Calculations on the ScPdP (001) surface [Pnma, orthorhombic] (film thickness 11.2 Å) with r2SCAN yield an electron work function of 3.08 eV.
With PBEsol, we obtain for a (100)-cut slab of CaZn2AlSi (~12 Å thick ({100} of the parent tetragonal lattice), outermost Ca replaced by Ba) an electron work function of 3.32 eV.